DFT results

When TiZr5N2 (Pmma, No. 51) is calculated with r²SCAN, the crystallographic density Dx is 6.34 g/cm3, the ΔE vs. competing phases is 18 meV atom⁻¹, the crystal binding energy relative to isolated atoms is 6.38 eV per atom and the total DOS at the Fermi energy is 0.44 per eV per atom. We ran r²SCAN+U on Cu2FeSc3O7 (R3m) and found that its formation energy is -2.72 eV per atom. When SnCoF7 (P-1, No. 2) is calculated with r²SCAN+U+rVV10, the crystallographic density Dx is 4.61 g/cm3 and the ΔE vs. competing phases is 4 meV atom⁻¹. We ran r²SCAN on Fe3GaO6 (Pna21) and found that its V/N is 10.5 Å³/atom. When Ag5S3 (P-1, No. 2) is calculated with r²SCAN+rVV10, the V/N is 19.5 Å³/atom. We ran r²SCAN+rVV10 on Co3AsP (P21/m) and found that its largest atom-resolved magnetic moment is 0.40 μB, its spontaneous magnetization is 0.03 T and its abs((N_↑ − N_↓)/(N_↑ + N_↓)) at EF is 15 %. When Pd5Te (P6322, No. 182) is calculated with r²SCAN with spin-orbit coupling, the r2SCAN average energy separation of spin-split bands at the Fermi level is 27 meV. When ZnMn2As2 (P42/nmc, No. 137) is calculated with HSE06, the calculated smallest direct gap is 1.50 eV. We ran r²SCAN+U on MoCrF7 (P21, No. 4) and found that its formation energy is -2.85 eV per atom. When the Sr7SnB6O18 (01-12) surface (R-3, No. 148) is calculated with r²SCAN, the surface energy is 0.96 J m-2. We ran r²SCAN on Ca3SiSe5 (P42/mcm, No. 132) and found that its V/N is 29.0 Å³/atom. When Au5Ge3F (P4/nmm, No. 129) is calculated with r²SCAN, the net magnetic moment μ is 0.00 μ_B/atom.